First-principles data

[transition-state theory on r2SCAN+rVV10] single Mn adatom at a close-packed step of Ir(100) (remark: this method missed its lab check on barriers): hopping rate per path along the step edge, at its foot, at 25 °C = 1500 s⁻¹, hopping rate per path along the step edge, at its foot, at 100 °C = 120000 s⁻¹, hopping rate per path along the step edge, at its foot, at 250 °C = 1.8e+07 s⁻¹, hopping rate per path along the step edge, at its foot, at 400 °C = 2.9e+08 s⁻¹
[transition-state theory on r2SCAN+rVV10 with PBEsol's prefactor] isolated Mn adatom on Rh(111) at an A step (square microfacet) (remark: this method missed its lab check on barriers; the slab's magnetism may be an artefact): hopping rate per path along the step edge, at its foot, at 25 °C = 450000 s⁻¹, hopping rate per path along the step edge, at its foot, at 100 °C = 1.1e+07 s⁻¹, hopping rate per path along the step edge, at its foot, at 250 °C = 4.6e+08 s⁻¹, hopping rate per path along the step edge, at its foot, at 400 °C = 3.5e+09 s⁻¹
[transition-state theory on PBEsol with r2SCAN+rVV10's prefactor] isolated Ag adatom on Al(111) at an A step (square microfacet) (remark: the same calculation in r2SCAN+rVV10 missed its lab check on barriers): hopping rate per path along the step edge, at its foot, at 25 °C = 1.5e+06 s⁻¹, hopping rate per path along the step edge, at its foot, at 100 °C = 2.8e+07 s⁻¹, hopping rate per path along the step edge, at its foot, at 250 °C = 7.6e+08 s⁻¹, hopping rate per path along the step edge, at its foot, at 400 °C = 4.8e+09 s⁻¹
[transition-state theory on r2SCAN+rVV10 with PBEsol's prefactor] a single Ru adatom at a B step (with a triangular microfacet) of Hf(0001) (remark: this method missed its lab check on barriers; the adatom is metastable, as it's lower once it enters or rearranges the surface; the slab's magnetism may be an artefact; only a scale, as the barrier is under 3 kT): hopping rate per path along the step edge, at its foot, at 400 °C = 1.9e+11 s⁻¹
[transition-state theory on r2SCAN+rVV10 with RPBE's prefactor] lone Pt adatom on stepped Co(0001) at the B step (triangular microfacet) (remark: this method missed its lab check on barriers; the adatom is metastable, as it's lower once it enters or rearranges the surface): hopping rate per path along the step edge, at its foot, at 25 °C = 67000 s⁻¹, hopping rate per path along the step edge, at its foot, at 100 °C = 2e+06 s⁻¹, hopping rate per path along the step edge, at its foot, at 250 °C = 9.4e+07 s⁻¹, hopping rate per path along the step edge, at its foot, at 400 °C = 8e+08 s⁻¹
[transition-state theory on PBEsol with r2SCAN+rVV10's prefactor] lone Mg adatom on stepped Zn(0001) at the B step (triangular microfacet) (remark: the same calculation in r2SCAN+rVV10 missed its lab check on barriers): hopping rate per path along the step edge, at its foot, at 25 °C = 5.1e+09 s⁻¹, hopping rate per path along the step edge, at its foot, at 100 °C = 1.8e+10 s⁻¹, hopping rate per path along the step edge, at its foot, at 250 °C = 8.1e+10 s⁻¹
[transition-state theory on PBEsol with r2SCAN+rVV10's prefactor] single Cr adatom at a close-packed step of Pt(100) (remark: the same calculation in r2SCAN+rVV10 missed its lab check on barriers): hopping rate per path along the step edge, at its foot, at 25 °C = 1.1 s⁻¹, hopping rate per path along the step edge, at its foot, at 100 °C = 390 s⁻¹, hopping rate per path along the step edge, at its foot, at 250 °C = 310000 s⁻¹, hopping rate per path along the step edge, at its foot, at 400 °C = 1.3e+07 s⁻¹
[transition-state theory on r2SCAN+rVV10] single Co adatom at a close-packed step of Ag(100) (remark: this method missed its lab check on barriers): hopping rate per path along the step edge, at its foot, at 25 °C = 200000 s⁻¹, hopping rate per path along the step edge, at its foot, at 100 °C = 5.9e+06 s⁻¹, hopping rate per path along the step edge, at its foot, at 250 °C = 2.7e+08 s⁻¹, hopping rate per path along the step edge, at its foot, at 400 °C = 2.3e+09 s⁻¹
[transition-state theory on PBEsol] a single Pt adatom at a B step (with a triangular microfacet) of Pd(111) (remark: the same calculation in r2SCAN+rVV10 missed its lab check on barriers; the adatom is metastable, as it's lower once it enters or rearranges the surface; the program warned about an electronic state): hopping rate per path along the step edge, at its foot, at 25 °C = 1.8 s⁻¹, hopping rate per path along the step edge, at its foot, at 100 °C = 460 s⁻¹, hopping rate per path along the step edge, at its foot, at 250 °C = 260000 s⁻¹, hopping rate per path along the step edge, at its foot, at 400 °C = 8.9e+06 s⁻¹